DFT results

Q: What does DFT (r2SCAN) give for CrCo2GaC (P4/mmm)?
A: The imaginary dielectric function ε_2 (interband only) at 3 eV is 11 and the imaginary dielectric function ε_2 (interband only) at 5 eV is 13.

Q: What does r2SCAN+rVV10 give for NaAgSnBr₄ (Imma)?
A: The CBM effective mass is 0.51 m_0.